Simulation summary

r²SCAN run on tetragonal Al3Ga4Sr [P4/mmm, No. 123] finished: Sr 4d projected DOS at the Fermi level (states/eV per Sr atom) = 0.17, Ga 4s projected DOS at the Fermi level (states/eV per Ga atom) = 0.072, Ga 4p projected DOS at the Fermi level (states/eV per Ga atom) = 0.23, Al 3p projected DOS at the Fermi level (states/eV per Al atom) = 0.19
r²SCAN run on orthorhombic GeInPb2S5 [Cmc21, No. 36] finished: Pb 6s projected DOS at the Fermi level (states/eV per Pb atom) = 0.003, Pb 6p projected DOS at the Fermi level (states/eV per Pb atom) = 0.13, In 5s projected DOS at the Fermi level (states/eV per In atom) = 0.25, In 5p projected DOS at the Fermi level (states/eV per In atom) = 0.017, Ge 4s projected DOS at the Fermi level (states/eV per Ge atom) = 0.11, Ge 4p projected DOS at the Fermi level (states/eV per Ge atom) = 0.067
r²SCAN run on hexagonal BNb2P [P63/mmc, No. 194] finished: Nb 4d projected DOS at the Fermi level (states/eV per Nb atom) = 0.42, B 2p projected DOS at the Fermi level (states/eV per B atom) = 0.092, P 3p projected DOS at the Fermi level (states/eV per P atom) = 0.11
r²SCAN run on La5Rh3Al2 [I213] finished: La 5d projected DOS at the Fermi level (states/eV per La atom) = 1.08, La 4f projected DOS at the Fermi level (states/eV per La atom) = 0.12, Rh 4d projected DOS at the Fermi level (states/eV per Rh atom) = 0.38, Al 3p projected DOS at the Fermi level (states/eV per Al atom) = 0.68
r²SCAN run on orthorhombic AgCa3In [Cmcm, No. 63] finished: Ca 3d projected DOS at the Fermi level (states/eV per Ca atom) = 0.54, Ag 4d projected DOS at the Fermi level (states/eV per Ag atom) = 0.059, In 5s projected DOS at the Fermi level (states/eV per In atom) = 0.019, In 5p projected DOS at the Fermi level (states/eV per In atom) = 0.87
r²SCAN run on monoclinic Ag2Sn3Sr2 [C2/m, No. 12] finished: Sr 4d projected DOS at the Fermi level (states/eV per Sr atom) = 0.50, Ag 4d projected DOS at the Fermi level (states/eV per Ag atom) = 0.064, Sn 5s projected DOS at the Fermi level (states/eV per Sn atom) = 0.067, Sn 5p projected DOS at the Fermi level (states/eV per Sn atom) = 0.54
r²SCAN run on tetragonal AlRu5Si4 [P4/mmm, No. 123] finished: Ru 4d projected DOS at the Fermi level (states/eV per Ru atom) = 0.18, Al 3p projected DOS at the Fermi level (states/eV per Al atom) = 0.093, Si 3p projected DOS at the Fermi level (states/eV per Si atom) = 0.071
r2SCAN+U run on MgFeO3 [Pnma] finished: Fe 3d projected DOS at the Fermi level (states/eV per Fe atom) = 0.14, O 2p projected DOS at the Fermi level (states/eV per O atom) = 0.16
r²SCAN run on tetragonal Ni2RhW [I-4m2, No. 119] finished: W 5d projected DOS at the Fermi level (states/eV per W atom) = 0.73, Ni 3d projected DOS at the Fermi level (states/eV per Ni atom) = 0.55, Rh 4d projected DOS at the Fermi level (states/eV per Rh atom) = 0.43
r²SCAN run on orthorhombic AsPd2 [Amm2, No. 38] finished: Pd 4d projected DOS at the Fermi level (states/eV per Pd atom) = 0.38, As 4s projected DOS at the Fermi level (states/eV per As atom) = 0.093, As 4p projected DOS at the Fermi level (states/eV per As atom) = 0.51
r²SCAN run on tetragonal AlIr2Sc [P4/mmm, No. 123] finished: Sc 3d projected DOS at the Fermi level (states/eV per Sc atom) = 0.031, Ir 5d projected DOS at the Fermi level (states/eV per Ir atom) = 0.15, Al 3p projected DOS at the Fermi level (states/eV per Al atom) = 0.047
r²SCAN run on monoclinic Ag6CuPd2 [C2/m, No. 12] finished: Pd 4d projected DOS at the Fermi level (states/eV per Pd atom) = 0.33, Cu 3d projected DOS at the Fermi level (states/eV per Cu atom) = 0.070, Ag 4d projected DOS at the Fermi level (states/eV per Ag atom) = 0.044
r²SCAN run on tetragonal Al2CoFePt2Ti2 [P-4m2, No. 115] finished: Ti 3d projected DOS at the Fermi level (states/eV per Ti atom) = 0.54, Fe 3d projected DOS at the Fermi level (states/eV per Fe atom) = 0.64, Co 3d projected DOS at the Fermi level (states/eV per Co atom) = 0.17, Pt 5d projected DOS at the Fermi level (states/eV per Pt atom) = 0.19, Al 3p projected DOS at the Fermi level (states/eV per Al atom) = 0.17
r²SCAN run on monoclinic Au2IrLa4 [C2/m, No. 12] finished: La 5d projected DOS at the Fermi level (states/eV per La atom) = 1.07, La 4f projected DOS at the Fermi level (states/eV per La atom) = 0.10, Ir 5d projected DOS at the Fermi level (states/eV per Ir atom) = 0.14, Au 5d projected DOS at the Fermi level (states/eV per Au atom) = 0.061
r²SCAN run on YZnAl [P63/mmc] finished: Y 4d projected DOS at the Fermi level (states/eV per Y atom) = 1.15, Zn 3d projected DOS at the Fermi level (states/eV per Zn atom) = 0.023, Al 3p projected DOS at the Fermi level (states/eV per Al atom) = 0.37
r²SCAN run on monoclinic FeSbTi2 [P21/m, No. 11] finished: Ti 3d projected DOS at the Fermi level (states/eV per Ti atom) = 0.72, Fe 3d projected DOS at the Fermi level (states/eV per Fe atom) = 0.40, Sb 5s projected DOS at the Fermi level (states/eV per Sb atom) = 0.007, Sb 5p projected DOS at the Fermi level (states/eV per Sb atom) = 0.074
r²SCAN run on tetragonal Ag3GeS4 [I-42m, No. 121] finished: Ag 4d projected DOS at the Fermi level (states/eV per Ag atom) = 0.72, Ge 4s projected DOS at the Fermi level (states/eV per Ge atom) = 0.008, Ge 4p projected DOS at the Fermi level (states/eV per Ge atom) = 0.044, S 3p projected DOS at the Fermi level (states/eV per S atom) = 1.29
r2SCAN+rVV10 run on orthorhombic palladium ditelluride [Pnma, No. 62] finished: Pd 4d projected DOS at the Fermi level (states/eV per Pd atom) = 0.29, Te 5s projected DOS at the Fermi level (states/eV per Te atom) = 0.034, Te 5p projected DOS at the Fermi level (states/eV per Te atom) = 0.42
r²SCAN run on tetragonal NNiPdSr2 [P4/mmm, No. 123] finished: Sr 4d projected DOS at the Fermi level (states/eV per Sr atom) = 0.25, Ni 3d projected DOS at the Fermi level (states/eV per Ni atom) = 0.72, Pd 4d projected DOS at the Fermi level (states/eV per Pd atom) = 0.068, N 2p projected DOS at the Fermi level (states/eV per N atom) = 0.43
r²SCAN run on tetragonal Ag2La3 [P4/mmm, No. 123] finished: La 5d projected DOS at the Fermi level (states/eV per La atom) = 1.07, La 4f projected DOS at the Fermi level (states/eV per La atom) = 0.12, Ag 4d projected DOS at the Fermi level (states/eV per Ag atom) = 0.068
r²SCAN run on hexagonal Ce7Ni3 [P63mc, No. 186] finished: Ce 5d projected DOS at the Fermi level (states/eV per Ce atom) = 0.71, Ce 4f projected DOS at the Fermi level (states/eV per Ce atom) = 1.74, Ni 3d projected DOS at the Fermi level (states/eV per Ni atom) = 0.26
r²SCAN run on hexagonal RhSiTi [P-62m, No. 189] finished: Ti 3d projected DOS at the Fermi level (states/eV per Ti atom) = 1.20, Rh 4d projected DOS at the Fermi level (states/eV per Rh atom) = 0.68, Si 3p projected DOS at the Fermi level (states/eV per Si atom) = 0.20
r²SCAN run on monoclinic Ir4Pt2Rh3 [C2/m, No. 12] finished: Rh 4d projected DOS at the Fermi level (states/eV per Rh atom) = 1.28, Ir 5d projected DOS at the Fermi level (states/eV per Ir atom) = 1.14, Pt 5d projected DOS at the Fermi level (states/eV per Pt atom) = 0.75
r²SCAN run on tetragonal Ba2Mg3Sn4Zn [P-4m2, No. 115] finished: Ba 5d projected DOS at the Fermi level (states/eV per Ba atom) = 0.14, Zn 3d projected DOS at the Fermi level (states/eV per Zn atom) = 0.007, Sn 5s projected DOS at the Fermi level (states/eV per Sn atom) = 0.034, Sn 5p projected DOS at the Fermi level (states/eV per Sn atom) = 0.36